Simulation summary

HSE06 run on Na2BePbP2 [P3m1], -2% biaxial strain in the (0001) plane finished: volume = 21 A^3/atom
optPBE-vdW run on Lu2ZnSi2 [Immm] finished: enthalpy of formation = -0.6 eV/atom
DD-RSH-CAM run on Tl2CdGeO4 [I-4] finished: calculated band gap = 3.4 eV
r²SCAN run on SrBiFeNbO6 [R3], -2.25% equibiaxial strain in (0001) finished: lattice parameter along the a axis = 5.642 angstrom, c lattice constant = 13.96 angstrom, crystallographic density Dx = 7.008 g cm⁻³, nearest-neighbor distance averaged over all atoms = 2.051 angstrom, shortest O–X distance (X in the first shell) = 1.901 angstrom, longest O bond length in the first coordination shell = 2.139 angstrom
HSE06 run on CsRbLa2O4 [P-6m2], uniaxial strain ∥ [1-100]: -3%, transverse dimensions constant finished: strong-absorption onset (α = 10 μm⁻¹) = 5.664 eV, R at 589 nm = 9.509 %, index of refraction n for 589 nm light = 1.892, Im(ñ) at 589 nm = 0.000, index of refraction n for 193 nm light = 2.268, Im(ñ) at 193 nm = 0.349
PBEsol run on Tl2LiTiCl6 [P-3m1] finished: D(E) averaged from about 0.2 eV below to about 0.2 eV above EF = 0.603 states/eV per atom, near-EF spin polarization = 100 %, maximum local spin moment = 0.809 μ_B
LDA run on CS2 [Pa-3], -0.8% biaxial strain in the (001) plane finished: calculated lowest direct band-gap energy E_dir = 3.328 eV
r²SCAN run on NbVO5 [P4/nmm], -1% axial strain in the [001] direction (remark: doubtful) finished: CBM effective mass = 0.98 m₀
WC run on Mn2RhSe4 [C2/m], ↑↑↓ finished: maximum local spin moment = 2.794 μ_B, ΔE vs. the calculation with initially parallel spins = 13.31 meV per Mn atom
PBEsol run on MnCo5Tl6 [Cmmm], +1% equibiaxial strain in (001) finished: D(E) averaged from about 0.4 eV below to about 0.4 eV above EF = 1.000 states/eV per atom, near-EF spin polarization = -41.76 %, maximum local spin moment = 3.586 μ_B, E_strain = 1.263 meV per atom, half-trace of the in-plane stress tensor (compression negative) = 1.138 GPa
MS1 run on Sn2GeSi5 [Imm2] finished: hole conductivity effective mass (directional harmonic mean) = 0.189 m₀
BEEF-vdW run on MgCd2Zn2O5 [Cm] finished: hole conductivity effective mass (directional harmonic mean) = 0.424 m₀